Relaxed structures from a DFT study of these cases:
- tetrakis(dimethylamido)hafnium adsorbed on a full inhibitor layer of butanethiol (bound by BuSH → C4H9S* + ½ H2; 6.5 per nm²) on bare NiAl(110)
- the reaction Hf(NMe2)4 → Hf(NMe2)3* + NMe2* (Hf(NMe2)4 = tetrakis(dimethylamido)hafnium) at a full inhibitor layer of butanethiol (bound by BuSH → C4H9S* + ½ H2; 6.5 per nm²) on bare NiAl(110)
- the reaction [C4H9S]* + Hf(NMe2)4 → NMe2* + [C4H9S]Hf(NMe2)3 (Hf(NMe2)4 = tetrakis(dimethylamido)hafnium) at a full inhibitor layer of butanethiol (bound by BuSH → C4H9S* + ½ H2; 6.5 per nm²) on bare NiAl(110)
- the reaction Hf(NMe2)4 → C8H23HfN4* + H* (by C-H scission; Hf(NMe2)4 = tetrakis(dimethylamido)hafnium) at a full inhibitor layer of butanethiol (bound by BuSH → C4H9S* + ½ H2; 6.5 per nm²) on bare NiAl(110)
- tetrakis(dimethylamido)hafnium adsorbed on a full inhibitor layer of butanethiol (bound by BuSH → C4H9S* + ½ H2; 6.5 per nm²), less one molecule per cell, on bare NiAl(110)
- the reaction Hf(NMe2)4 → Hf(NMe2)3* + NMe2* (Hf(NMe2)4 = tetrakis(dimethylamido)hafnium) at a full inhibitor layer of butanethiol (bound by BuSH → C4H9S* + ½ H2; 6.5 per nm²), less one molecule per cell, on bare NiAl(110)
- the reaction [C4H9S]* + Hf(NMe2)4 → NMe2* + [C4H9S]Hf(NMe2)3 (Hf(NMe2)4 = tetrakis(dimethylamido)hafnium) at a full inhibitor layer of butanethiol (bound by BuSH → C4H9S* + ½ H2; 6.5 per nm²), less one molecule per cell, on bare NiAl(110)
- the reaction Hf(NMe2)4 → C8H23HfN4* + H* (by C-H scission; Hf(NMe2)4 = tetrakis(dimethylamido)hafnium) at a full inhibitor layer of butanethiol (bound by BuSH → C4H9S* + ½ H2; 6.5 per nm²), less one molecule per cell, on bare NiAl(110)

They can include metastable forms and reference structures, such as a clean host or a free molecule. Learned potentials proposed many of the starting structures, and made any amorphous part.

A slab (Al32C28H69HfN4Ni32S5), relaxed in r2SCAN+rVV10 with the first 32 atoms held:
171
Lattice="11.4299 0 0 -5.7149 8.0822 0 0 0 32.5" pbc="T T F"
Al 1.429 0 6
Al 4.286 0 6
Al 7.144 0 6
Al 10.001 0 6
Ni 0 2.021 6
Ni 2.857 2.021 6
Ni 5.715 2.021 6
Ni 8.572 2.021 6
Al -1.429 4.041 6
Al 1.429 4.041 6
Al 4.286 4.041 6
Al 7.144 4.041 6
Ni -2.857 6.062 6
Ni 0 6.062 6
Ni 2.857 6.062 6
Ni 5.715 6.062 6
Ni 0 0 8.021
Ni 2.857 0 8.021
Ni 5.715 0 8.021
Ni 8.572 0 8.021
Al -1.429 2.021 8.021
Al 1.429 2.021 8.021
Al 4.286 2.021 8.021
Al 7.144 2.021 8.021
Ni -2.857 4.041 8.021
Ni 0 4.041 8.021
Ni 2.858 4.041 8.021
Ni 5.715 4.041 8.021
Al -4.286 6.062 8.021
Al -1.429 6.062 8.021
Al 1.429 6.062 8.021
Al 4.286 6.062 8.021
Al 1.432 0.022 10.007
Al 7.169 0.032 10.013
Al 9.985 0.041 9.999
Ni -0.016 2.057 9.994
Al 1.427 4.052 10.033
Al 4.282 4.051 9.975
Al 7.142 4.074 10.026
Ni 5.687 6.059 10.019
Al -1.429 8.08 10.03
Ni 2.885 2.031 10.078
Ni 5.715 2.021 10.102
Ni 8.572 2.07 10.082
Al -1.415 4.084 10.068
Ni -2.867 6.088 10.092
Ni 0.047 6.083 10.114
Ni 2.865 6.071 10.101
Ni -0.017 0.058 11.885
Ni 2.908 3.988 11.928
Ni 5.642 4.034 11.939
Ni 0.028 8.017 11.947
Ni 8.623 0.02 12.001
Al 1.371 2.023 12.017
Ni -2.896 4.111 12.012
Ni -2.895 8.064 11.994
Al 4.301 1.971 12.123
Al -1.39 2.079 12.066
Al 7.172 2.172 12.096
Ni 0.072 4.056 12.081
Al -1.435 6.07 12.115
Al 7.058 6.12 12.069
Al 4.34 6.209 12.099
Al 1.518 6.051 12.153
S 7.177 0.432 13.625
S 4.334 4.416 13.686
S -2.909 5.344 13.944
S 3.168 1.023 13.957
S 0.464 5.108 14.052
H 9.902 1.207 14.632
H 2.146 3.559 14.824
H -1.667 3.558 14.904
H -1.185 7.352 14.938
H 5.933 7.576 14.931
H 5.85 3.094 15.008
H 3.453 6.889 14.962
H 8.035 3.352 15.212
C 1.215 3.936 15.247
C -2.571 4.071 15.24
C 4.206 0.258 15.27
H 0.519 3.096 15.311
C 4.959 3.664 15.279
C 7.517 0.085 15.426
H 5.082 0.898 15.368
C 9.982 0.698 15.6
H 4.177 2.971 15.594
H 1.063 7.412 15.698
C 3.215 7.691 15.671
C -0.038 0.161 15.761
H 0.703 0.962 15.758
H 7.295 1.016 15.957
H 6.009 5.404 15.952
C 5.237 4.722 16.322
H 9.766 1.447 16.367
H 4.339 5.329 16.469
H 2.133 5.404 16.52
H -1.621 5.481 16.528
H -3.024 7.497 16.541
C 3.448 0.205 16.582
C 1.42 4.579 16.606
C -2.389 4.705 16.607
H 2.898 1.139 16.732
H 3.241 7.239 16.673
H 5.784 7.687 16.698
H -3.311 5.213 16.905
H 0.48 5.019 16.959
H 2.884 3.17 17.291
H -1.027 3.244 17.406
H 6.586 3.562 17.541
C 1.924 3.568 17.63
H -0.747 7.156 17.614
H 1.238 2.713 17.656
H 8.72 2.88 17.716
C -1.983 3.701 17.684
C 5.66 4.135 17.666
H 5.121 0.807 17.788
C -1.328 8.074 17.764
H 4.907 3.418 18.015
H 7.857 0.648 18.307
H 6.628 5.931 18.412
C 5.854 5.222 18.718
H 0.613 0.227 18.879
H 10.474 1.049 18.871
H 4.935 5.797 18.867
C 2.08 4.15 19.025
H 2.801 4.972 19.036
C -1.869 4.326 19.067
H -1.148 5.149 19.069
H -2.824 7.215 19.07
H 1.063 7.568 19.107
C -2.074 8.01 19.088
C 7.737 0.015 19.202
H 2.814 7.335 19.16
H 3.117 0.867 19.285
H 1.129 4.542 19.397
H -2.829 4.731 19.397
C -0.048 0.888 19.458
H 0.468 1.857 19.549
H 7.041 2.572 19.628
H 2.43 3.398 19.736
H 6.14 4.806 19.686
H -1.545 3.59 19.807
H -1.406 7.814 19.93
N 7.835 0.789 20.422
H 5.85 1.531 20.418
C 6.893 1.88 20.47
N 11.065 0.338 20.754
H -4.272 7.361 21.1
H 7.015 2.444 21.398
C 0.821 0.071 21.543
H 3.986 4.333 21.524
H 1.454 0.967 21.645
Hf 9.27 0.086 21.668
H 1.574 4.921 21.761
H 5.196 5.517 22.035
N 3.217 6.208 22.145
C 4.19 5.143 22.243
H 1.148 6.549 22.311
H -1.161 2.765 22.402
C 1.876 5.739 22.432
H -5.164 7.831 22.556
H 4.199 4.692 23.247
N 9.22 1.213 23.361
C -1.585 2.521 23.381
H 1.787 5.364 23.463
H -2.307 3.312 23.637
H -0.769 2.576 24.118
H 2.509 7.945 24.618
C 8.684 0.853 24.655
H 7.92 1.57 24.989
H 9.466 0.829 25.429

A slab (Al32C28H69HfN4Ni32S5), relaxed in r2SCAN+rVV10 with the first 32 atoms held:
171
Lattice="11.4299 0 0 -5.7149 8.0822 0 0 0 32.5" pbc="T T F"
Al 1.429 0 6
Al 4.286 0 6
Al 7.144 0 6
Al 10.001 0 6
Ni 0 2.021 6
Ni 2.857 2.021 6
Ni 5.715 2.021 6
Ni 8.572 2.021 6
Al -1.429 4.041 6
Al 1.429 4.041 6
Al 4.286 4.041 6
Al 7.144 4.041 6
Ni -2.857 6.062 6
Ni 0 6.062 6
Ni 2.857 6.062 6
Ni 5.715 6.062 6
Ni 0 0 8.021
Ni 2.857 0 8.021
Ni 5.715 0 8.021
Ni 8.572 0 8.021
Al -1.429 2.021 8.021
Al 1.429 2.021 8.021
Al 4.286 2.021 8.021
Al 7.144 2.021 8.021
Ni -2.857 4.041 8.021
Ni 0 4.041 8.021
Ni 2.858 4.041 8.021
Ni 5.715 4.041 8.021
Al -4.286 6.062 8.021
Al -1.429 6.062 8.021
Al 1.429 6.062 8.021
Al 4.286 6.062 8.021
Al 1.431 0.027 10.006
Al 4.287 0.002 10.03
Al 7.169 0.034 10.011
Al 9.986 0.044 9.998
Ni -0.018 2.061 9.993
Al 1.427 4.057 10.032
Al 4.282 4.053 9.972
Al 7.144 4.079 10.024
Ni 5.686 6.062 10.016
Ni 2.885 2.035 10.076
Ni 5.719 2.026 10.099
Ni 8.571 2.071 10.077
Al -1.416 4.088 10.067
Ni -2.867 6.095 10.089
Ni 0.047 6.087 10.112
Ni 2.867 6.076 10.101
Ni -0.017 0.066 11.882
Ni 2.911 3.992 11.926
Ni 5.641 4.04 11.933
Ni 0.032 8.02 11.944
Ni 8.624 0.026 11.998
Al 1.371 2.031 12.013
Ni -2.895 4.119 12.009
Ni -2.896 8.07 11.991
Al 4.303 1.973 12.117
Al -1.392 2.086 12.063
Al 7.172 2.179 12.093
Ni 0.069 4.061 12.077
Al -1.436 6.077 12.113
Al 1.52 6.054 12.147
Al 7.057 6.126 12.062
Al 4.342 6.218 12.097
S 7.177 0.439 13.622
S 4.338 4.429 13.683
S -2.919 5.358 13.942
S 3.171 1.037 13.955
S 0.463 5.117 14.046
H 9.907 1.225 14.633
H 2.13 3.547 14.811
H -1.679 3.567 14.895
H -1.192 7.361 14.936
H 5.944 7.605 14.948
H 5.841 3.092 15.005
H 3.461 6.909 14.957
H 8.025 3.374 15.225
C 1.211 3.945 15.242
C -2.575 4.087 15.239
C 4.21 0.271 15.266
H 0.5 3.117 15.324
C 4.961 3.68 15.276
C 7.517 0.095 15.421
H 5.09 0.905 15.354
C 9.982 0.719 15.603
H 4.169 3.004 15.602
H 1.067 7.418 15.692
C 3.217 7.708 15.668
C -0.038 0.187 15.776
H 0.701 0.99 15.785
H 6.049 5.406 15.927
H 7.29 1.024 15.953
C 5.263 4.745 16.307
H 9.756 1.468 16.367
H 4.379 5.371 16.449
H 2.17 5.41 16.482
H -1.601 5.502 16.503
C 3.462 0.232 16.585
C 1.441 4.602 16.59
C -2.372 4.732 16.598
H -3.01 7.524 16.559
H 2.915 1.167 16.732
H 3.243 7.255 16.669
H 5.774 7.71 16.712
H 0.513 5.069 16.942
H -3.288 5.247 16.902
H 2.879 3.176 17.294
H -1.01 3.271 17.394
H 6.596 3.576 17.537
C 1.931 3.603 17.63
H -0.724 7.189 17.61
H 1.227 2.764 17.683
H 8.74 2.918 17.727
C -1.96 3.735 17.679
C 5.678 4.162 17.656
C 4.413 0.027 17.759
H 5.149 0.841 17.766
H 4.914 3.459 18.009
H 7.922 0.732 18.31
H 6.666 5.953 18.389
C 5.884 5.254 18.699
H 4.971 5.839 18.844
H 0.651 0.25 18.89
H 10.57 1.175 18.925
C 2.112 4.217 19.008
H 2.845 5.028 18.988
H -1.1 5.189 19.044
C -1.826 4.371 19.057
H -2.784 7.27 19.093
H 2.852 7.395 19.145
H 1.106 7.655 19.083
C -2.028 8.059 19.094
C 7.787 0.087 19.193
H 3.175 0.922 19.294
H 1.173 4.632 19.381
H -2.78 4.785 19.392
C 0.038 0.93 19.499
H 0.618 1.856 19.628
H 7.113 2.645 19.66
H 2.461 3.479 19.735
H 6.165 4.842 19.67
H -1.5 3.639 19.801
H -1.347 7.862 19.926
N 7.885 0.839 20.427
H 5.906 1.597 20.414
C 6.951 1.937 20.486
N 11.115 0.351 20.773
H -4.286 7.259 21.088
H 7.066 2.481 21.426
H 3.943 4.336 21.506
C -4.867 8.068 21.557
Hf 9.312 0.112 21.668
H 1.528 0.84 21.7
H 1.548 4.959 21.735
H 5.173 5.506 21.998
N 3.205 6.231 22.103
C 4.161 5.152 22.214
H 1.14 6.601 22.25
C 1.857 5.786 22.393
H -5.164 7.722 22.556
H -0.788 2.655 22.651
H 4.167 4.712 23.223
N 9.259 1.24 23.36
H 1.755 5.43 23.43
C -1.387 2.444 23.542
H -2.026 3.32 23.731
H 7.905 0.003 24.383
H -0.697 2.357 24.396
C 8.48 0.921 24.537
H 7.77 1.725 24.784
H 9.117 0.768 25.421

A slab (Al32C28H69HfN4Ni32S5), relaxed in r2SCAN+rVV10 with the first 32 atoms held:
171
Lattice="11.4299 0 0 -5.7149 8.0822 0 0 0 32.5" pbc="T T F"
Al 1.429 0 6
Al 4.286 0 6
Al 7.144 0 6
Al 10.001 0 6
Ni 0 2.021 6
Ni 2.857 2.021 6
Ni 5.715 2.021 6
Ni 8.572 2.021 6
Al -1.429 4.041 6
Al 1.429 4.041 6
Al 4.286 4.041 6
Al 7.144 4.041 6
Ni -2.857 6.062 6
Ni 0 6.062 6
Ni 2.857 6.062 6
Ni 5.715 6.062 6
Ni 0 0 8.021
Ni 2.857 0 8.021
Ni 5.715 0 8.021
Ni 8.572 0 8.021
Al -1.429 2.021 8.021
Al 1.429 2.021 8.021
Al 4.286 2.021 8.021
Al 7.144 2.021 8.021
Ni -2.857 4.041 8.021
Ni 0 4.041 8.021
Ni 2.858 4.041 8.021
Ni 5.715 4.041 8.021
Al -4.286 6.062 8.021
Al -1.429 6.062 8.021
Al 1.429 6.062 8.021
Al 4.286 6.062 8.021
Al 7.141 0.004 10.048
Al 10.001 0.017 10.01
Ni 0.032 2.037 10.046
Ni 2.839 2.022 10.038
Ni 8.574 2.016 10.017
Al -1.451 4.043 10.036
Al 4.276 4.034 10.036
Al 7.171 4.041 10.016
Ni 0.012 6.023 10.044
Ni 5.718 6.035 10.044
Al -4.303 8.078 10.005
Al -1.421 8.067 10.004
Ni 5.686 2.017 10.056
Al 1.468 4.027 10.079
Ni -2.896 6.08 10.059
Ni 2.877 6.064 10.07
Ni 2.835 0.039 11.906
Ni 5.827 4.023 11.941
Ni -5.709 8.079 11.927
Ni 5.588 0.071 12.026
Al 7.177 2.023 12.03
Al 9.989 2.003 12.04
Ni -0.05 4.121 11.974
Al -1.447 6.111 12.045
Al 1.397 6.072 12.004
Ni 2.988 8.025 12.031
Al 4.24 2.019 12.066
Ni -2.863 4.057 12.055
Al 4.362 6.076 12.075
Al 1.384 1.941 12.151
Al -4.3 6.136 12.205
S 4.13 4.036 13.351
S 1.344 7.767 13.653
S 1.017 3.556 13.823
S -2.963 5.281 14.015
H -0.856 2.228 14.617
H 6.925 3.688 14.905
H 8.584 3.119 15.05
C -0.089 2.845 15.1
C 4.27 3.872 15.173
C 7.932 3.979 15.209
H -0.069 6.656 15.247
H 1.588 6.019 15.312
C 0.989 6.932 15.284
H 5.043 3.129 15.381
H 3.304 3.451 15.465
H 1.005 1.087 15.629
H -0.584 3.705 15.559
H 5.505 5.586 15.603
H 3.791 5.932 15.566
C 4.526 5.184 15.887
C 0.7 2.025 16.107
H 8.046 0.174 16.305
H 6.359 0.654 16.39
H 1.62 2.552 16.382
C 1.312 7.868 16.43
C 8.002 4.467 16.642
H -2.439 4.9 16.836
H 7.283 5.276 16.803
H 10.362 1.327 17.136
C -0.09 1.76 17.386
H 6.786 2.848 17.378
C 4.435 4.982 17.398
H 8.506 2.554 17.469
C 7.743 3.326 17.619
H -0.825 3.788 17.723
H 5.101 4.168 17.703
H 3.427 4.631 17.65
H 1.904 6.351 17.836
C 1.196 7.186 17.791
H 0.201 6.742 17.898
H 4.1 7.063 17.927
H -1.76 7.932 17.902
H 0.439 1.005 17.971
H 5.786 6.57 17.993
C -0.254 3.012 18.237
C 4.764 6.236 18.19
H 0.73 3.423 18.473
H -3.37 7.497 18.469
H 8.154 0.554 18.822
C -2.401 7.895 18.786
C 7.177 0.076 18.934
H 6.421 0.87 18.96
C 7.739 3.777 19.069
S 3.033 1.583 19.243
H -0.755 2.797 19.183
H -2.749 4.267 19.326
H 6.925 4.481 19.261
H 4.672 6.058 19.264
H -1.444 6.093 19.408
H 7.6 2.935 19.747
C -1.784 7.03 19.871
H 1.449 7.656 19.902
H 10.42 0.586 19.964
H 1.959 4.545 20.032
H -5.085 8.009 20.072
H -0.89 7.53 20.26
Ni 4.483 2.355 20.509
H -3.604 6.182 20.628
C -0.186 0.35 20.659
H 0.818 5.568 20.924
C 1.804 5.08 20.979
H 2.566 5.877 21.019
C -2.716 6.687 21.022
H 5.155 7.641 21.333
N 0.245 1.516 21.389
H -1.667 2.422 21.405
H -3.067 7.605 21.508
H -1.613 4.915 21.608
Hf 2.149 2.22 21.665
N 5.538 3.168 21.68
H 4.538 5.005 21.683
H 6.79 1.5 21.921
H 6.303 5.119 21.888
C -0.873 2.1 22.1
H 7.595 3.072 22.121
N 1.907 4.18 22.106
C 5.406 4.528 22.136
C -2.033 5.815 22.064
C 6.662 2.515 22.303
H -1.213 6.359 22.542
H -0.559 2.972 22.679
H 10.095 1.379 22.794
H -2.726 5.5 22.847
H 5.295 4.583 23.234
N 2.502 1.331 23.45
H 6.543 2.457 23.398
C 1.803 4.867 23.371
H 0.883 0.005 23.514
H 0.84 5.389 23.473
H 2.595 5.625 23.483
H 4.203 2.531 23.722
C 1.743 0.298 24.118
C 3.66 1.73 24.227
H 1.891 4.159 24.196
H -3.358 7.485 24.3
H 4.363 0.895 24.373
H 1.375 0.639 25.098
H 3.365 2.089 25.225

A slab (Al32C28H69HfN4Ni32S5), relaxed in r2SCAN+rVV10 with the first 32 atoms held:
171
Lattice="11.4299 0 0 -5.7149 8.0822 0 0 0 32.5" pbc="T T F"
Al 1.429 0 6
Al 4.286 0 6
Al 7.144 0 6
Al 10.001 0 6
Ni 0 2.021 6
Ni 2.857 2.021 6
Ni 5.715 2.021 6
Ni 8.572 2.021 6
Al -1.429 4.041 6
Al 1.429 4.041 6
Al 4.286 4.041 6
Al 7.144 4.041 6
Ni -2.857 6.062 6
Ni 0 6.062 6
Ni 2.857 6.062 6
Ni 5.715 6.062 6
Ni 0 0 8.021
Ni 2.857 0 8.021
Ni 5.715 0 8.021
Ni 8.572 0 8.021
Al -1.429 2.021 8.021
Al 1.429 2.021 8.021
Al 4.286 2.021 8.021
Al 7.144 2.021 8.021
Ni -2.857 4.041 8.021
Ni 0 4.041 8.021
Ni 2.858 4.041 8.021
Ni 5.715 4.041 8.021
Al -4.286 6.062 8.021
Al -1.429 6.062 8.021
Al 1.429 6.062 8.021
Al 4.286 6.062 8.021
Ni 0.032 2.032 10.031
Ni 2.843 2.046 10.023
Ni 8.569 1.955 9.989
Al -1.44 4.022 10.023
Al 4.283 4.037 10.044
Al 7.162 4.024 9.987
Ni 5.731 6.031 10.033
Al -4.292 8.071 10.001
Al -1.434 8.063 10.002
Al 4.297 8.08 10.008
Ni 5.689 2.009 10.051
Al 1.453 4.035 10.093
Ni -0.03 6.026 10.079
Ni -2.873 6.07 10.084
Ni 2.878 6.055 10.08
Al 1.415 8.061 10.051
Ni 2.83 0.08 11.884
Ni 8.553 3.98 11.899
Ni -5.693 8.068 11.914
Ni 5.552 0.052 11.999
Al 7.175 2.007 12.041
Al 9.985 1.994 12.039
Ni 5.872 4.04 11.951
Ni -0.096 4.114 12.014
Al 1.382 6.057 12.001
Ni 3.005 8.005 12.024
Al 1.382 1.96 12.123
Al 4.251 2.035 12.056
Al 4.388 6.065 12.075
Al -4.25 6.096 12.228
Al -1.514 6.064 12.204
S 4.18 4.03 13.375
S 1.352 7.789 13.596
S 1.022 3.509 13.831
S -2.862 6.249 14.216
H -0.806 2.148 14.697
H -2.266 3.962 14.704
H 7.448 4.248 14.946
C 0.045 2.672 15.142
C -2.987 4.653 15.142
C 4.55 3.877 15.166
H 5.408 3.206 15.258
H 1.659 6.108 15.304
H 0.037 6.838 15.347
C 1.107 7.052 15.287
H 5.688 5.69 15.439
H 0.899 0.733 15.496
H 3.67 3.378 15.584
H 3.958 5.889 15.635
H -0.342 3.489 15.753
C 4.791 5.209 15.848
H 1.962 2.055 15.917
C 0.918 1.725 15.959
H 8.337 0.176 16.22
H 6.721 0.869 16.276
C 1.563 8.011 16.366
C -2.756 4.871 16.625
H -1.756 5.294 16.789
H -3.464 5.62 16.999
H 9.275 2.857 17.096
H 7.552 3.126 17.206
C 0.501 1.666 17.427
C 8.525 3.582 17.427
C 4.928 5.022 17.358
H -0.551 1.366 17.512
H 5.734 4.311 17.57
H 0.148 3.805 17.748
H 4.015 4.555 17.747
H 6.105 6.805 17.713
C 1.35 7.426 17.76
H 1.085 0.887 17.923
H 1.928 6.498 17.859
H 4.375 7.04 17.933
H 0.296 7.145 17.865
H 1.796 3.259 18.063
C 5.193 6.331 18.083
C 0.741 2.982 18.154
H 8.507 0.608 18.777
H 6.854 1.239 18.791
C 7.453 0.325 18.858
C 8.653 3.828 18.922
H 0.511 2.898 19.219
H -1.829 4.321 19.154
H 5.308 6.174 19.157
H 7.841 4.467 19.281
H 8.611 2.899 19.494
H -2.545 6.872 19.543
S 3.603 1.14 19.584
H 2.58 4.565 19.68
H -0.818 7.189 19.719
H 1.583 7.984 19.853
H -0.515 0.798 20.087
C -1.807 7.469 20.087
H 1.07 0.023 20.23
H 1.366 5.666 20.353
Ni 5.004 2.359 20.528
C 2.361 5.224 20.527
H 3.092 6.049 20.488
C 0.286 0.527 20.797
H 5.058 5.222 21.279
H 6.831 5.367 21.315
H -2.304 5.12 21.366
N 0.805 1.686 21.482
H -1.025 2.758 21.492
N 6.068 3.406 21.481
H 5.564 7.882 21.502
H -0.62 5.493 21.649
C -1.909 7.22 21.581
Hf 2.684 2.479 21.684
C 5.965 4.82 21.726
N 2.429 4.499 21.775
H 8.134 3.262 21.892
C -1.639 5.764 21.948
H -2.911 7.499 21.933
H 7.23 1.742 22.016
H -1.206 7.877 22.108
C -0.26 2.374 22.187
C 7.175 2.818 22.198
H 0.131 3.225 22.751
H 5.947 5.045 22.807
H -0.774 1.707 22.899
C 2.268 5.371 22.914
H 1.31 5.916 22.881
H 3.065 6.132 22.956
H 7.085 2.981 23.285
C -1.84 5.496 23.433
N 3.021 1.943 23.602
H 4.677 3.234 23.649
H -1.662 4.449 23.682
H -2.862 5.741 23.733
H 2.297 4.798 23.843
H 1.446 0.601 23.904
H -1.163 6.106 24.037
C 4.165 2.511 24.29
C 2.309 1.003 24.437
H 4.9 1.739 24.566
H 2.952 0.16 24.733
H 3.863 3.026 25.214
H 1.953 1.477 25.364

A slab (Al32C20H45Ni32S5), relaxed in r2SCAN+rVV10 with the first 32 atoms held:
134
Lattice="11.4299 0 0 -5.7149 8.0822 0 0 0 27.5" pbc="T T F"
Al 1.429 0 6
Al 4.286 0 6
Al 7.144 0 6
Al 10.001 0 6
Ni 0 2.021 6
Ni 2.857 2.021 6
Ni 5.715 2.021 6
Ni 8.572 2.021 6
Al -1.429 4.041 6
Al 1.429 4.041 6
Al 4.286 4.041 6
Al 7.144 4.041 6
Ni -2.857 6.062 6
Ni 0 6.062 6
Ni 2.857 6.062 6
Ni 5.715 6.062 6
Ni 0 0 8.021
Ni 2.857 0 8.021
Ni 5.715 0 8.021
Ni 8.572 0 8.021
Al -1.429 2.021 8.021
Al 1.429 2.021 8.021
Al 4.286 2.021 8.021
Al 7.144 2.021 8.021
Ni -2.857 4.041 8.021
Ni 0 4.041 8.021
Ni 2.858 4.041 8.021
Ni 5.715 4.041 8.021
Al -4.286 6.062 8.021
Al -1.429 6.062 8.021
Al 1.429 6.062 8.021
Al 4.286 6.062 8.021
Ni 0.024 2.016 10.035
Ni 2.85 2.031 10.03
Ni 5.689 2.024 10.043
Ni 8.574 1.969 9.98
Al -1.425 4.028 10.02
Al 4.273 4.043 10.045
Al 7.167 4.051 9.982
Ni 5.708 6.048 10.049
Al -4.293 8.065 10.013
Al -1.399 8.066 10.03
Al 1.418 8.076 10.021
Al 4.265 8.079 10.031
Al 1.449 4.02 10.098
Ni -0.015 6.029 10.059
Ni -2.85 6.087 10.096
Ni 2.864 6.06 10.057
Ni 2.865 0.082 11.88
Ni 8.578 4.015 11.884
Ni 5.863 4.085 11.932
Ni 5.702 8.067 11.913
Ni 5.736 0.043 12.047
Al 9.969 1.982 12.035
Al 7.18 2.081 12
Ni -0.097 4.114 12.035
Al 1.382 6.04 11.99
Al 1.382 1.933 12.131
Al 4.285 2.013 12.057
Al 4.327 6.088 12.102
Ni 2.815 7.982 12.081
Al -4.247 6.126 12.242
Al -1.479 6.102 12.239
S 4.188 4.004 13.362
S 7.102 0.11 13.822
S 1.037 3.462 13.837
S -2.877 6.106 14.264
H -2.246 3.797 14.494
H 7.446 4.006 14.572
H 1.743 5.967 14.738
H -0.706 2.031 14.758
C -3.036 4.398 14.949
H 0.073 6.528 14.966
C 1.125 6.815 15.048
C 0.086 2.653 15.188
C 4.53 3.84 15.155
H 5.36 3.138 15.266
H 1.301 0.926 15.542
H 5.737 5.601 15.46
H 3.635 3.362 15.561
H 4.01 5.884 15.588
H -0.375 3.479 15.735
C 4.803 5.166 15.836
C 1.014 1.839 16.075
H 1.941 2.392 16.258
H 7.379 2.447 16.307
H 9.097 2.253 16.512
C -2.995 4.308 16.463
C 1.465 7.235 16.46
H 2.504 7.584 16.514
H 0.829 8.079 16.766
C 8.241 2.842 16.857
H -2.05 4.7 16.856
H 7.641 4.923 16.897
H 1.902 5.225 17.099
H -0.592 1.046 17.285
C 4.877 4.97 17.348
H 0.228 5.688 17.282
C 0.393 1.503 17.431
C 1.255 6.055 17.406
H 5.566 4.141 17.566
H -2.845 7.607 17.641
H 3.909 4.621 17.722
H 6.282 6.573 17.737
H -1.13 7.272 17.81
H 1.013 0.743 17.912
H 4.599 7.035 17.938
H -0.346 3.489 17.965
S 4.074 1.528 18.145
C 5.309 6.22 18.091
C 8.031 2.592 18.347
C -1.965 7.81 18.262
C 0.294 2.7 18.368
H 7.831 1.501 18.549
Ni 6.041 1.934 18.486
H 1.287 3.122 18.538
H 7.217 3.253 18.775
C 1.498 6.407 18.865
H 8.9 2.825 18.961
H 2.533 6.718 19.027
H -3.263 5.554 19.141
H 5.386 6.038 19.165
H 0.852 7.235 19.176
H -0.113 2.409 19.339
H -1.537 5.319 19.345
H 1.301 5.555 19.52
C -2.193 7.336 19.689
C -2.41 5.829 19.772
H -3.058 7.861 20.111
H -1.332 7.625 20.301
H -2.801 4.26 21.231
C -2.647 5.341 21.194
H -3.531 5.815 21.627
H -1.797 5.58 21.836
